Simulation summary

We ran HSE06+SOC on hole-type charge carriers in ordered Mg₀.₅Cd₀.₅O (Cm) and found that its 300 K Seebeck coefficient when doped to 1e+18 carriers per cubic centimeter is 686 uV/K, its 300 K Seebeck coefficient when doped to 1e+19 carriers per cubic centimeter is 488 uV/K, its 300 K Seebeck coefficient when doped to 1e+20 carriers per cubic centimeter is 291 uV/K and its 300 K Seebeck coefficient when doped to 1e+21 carriers per cubic centimeter is 105 uV/K. We ran r²SCAN on CaGa2As2O7 (R32) and found that its average on-site IFC (Ca) is 95 N/m, its average on-site IFC (Ga) is 389 N/m, its average on-site IFC (As) is 407 N/m and its average on-site IFC (O) is 244 N/m.